Calculated properties

LaTh3C8 (C2) by r2SCAN+rVV10 -> ħω_p (largest principal component) 5.50 eV, difference between the maximum and minimum plasma frequencies 2.81 eV
BaHf2S4 (P2/m) by r2SCAN+rVV10 -> ħω_p (largest principal component) 4.54 eV, difference between the maximum and minimum plasma frequencies 3.07 eV
Ti2Mo3Si3 (P1) by r2SCAN+rVV10 -> ħω_p (largest principal component) 1.86 eV
WTe2I (Pmmn) by r2SCAN+rVV10 -> ħω_p (largest principal component) 5.59 eV, difference between the maximum and minimum plasma frequencies 5.00 eV
Li5Al6H4 (R-3m) by r2SCAN+rVV10 -> ħω_p (largest principal component) 7.07 eV, difference between the maximum and minimum plasma frequencies 6.54 eV
Sr2Ni5Si3 (Ibam) by r2SCAN+rVV10 -> ħω_p (largest principal component) 3.88 eV, difference between the maximum and minimum plasma frequencies 1.21 eV
Hf2TaTe2 (I4/mmm) by r2SCAN+rVV10 -> ħω_p (largest principal component) 4.14 eV, difference between the maximum and minimum plasma frequencies 2.09 eV
L10 PdZn (P4/mmm) by r2SCAN+rVV10 -> ħω_p (largest principal component) 9.23 eV, difference between the maximum and minimum plasma frequencies 2.81 eV
Y2Tl5O2 (I4/mmm) by r2SCAN+rVV10 -> ħω_p (largest principal component) 6.02 eV, difference between the maximum and minimum plasma frequencies 4.05 eV
Rh2PtBe4 (I4/mmm) by r2SCAN+rVV10 -> ħω_p (largest principal component) 6.99 eV, difference between the maximum and minimum plasma frequencies 2.88 eV
Hf2In5 (P4/mbm) by r2SCAN+rVV10 -> ħω_p (largest principal component) 4.95 eV, difference between the maximum and minimum plasma frequencies 2.71 eV
NaAl5Ge (P4/nmm) by r2SCAN+rVV10 -> ħω_p (largest principal component) 7.77 eV, difference between the maximum and minimum plasma frequencies 6.72 eV
LaAuBi2 (P4/nmm) by r2SCAN+rVV10 -> ħω_p (largest principal component) 4.97 eV, difference between the maximum and minimum plasma frequencies 2.28 eV
BaAcTe4 (P4mm) by r2SCAN+rVV10 -> ħω_p (largest principal component) 4.96 eV, difference between the maximum and minimum plasma frequencies 3.67 eV
PrPt2B2C (I4/mmm) by r2SCAN+rVV10 -> ħω_p (largest principal component) 5.23 eV, difference between the maximum and minimum plasma frequencies 0.17 eV
Y2Mg2Ru (I4/mmm) by r2SCAN+rVV10 -> ħω_p (largest principal component) 5.14 eV, difference between the maximum and minimum plasma frequencies 0.97 eV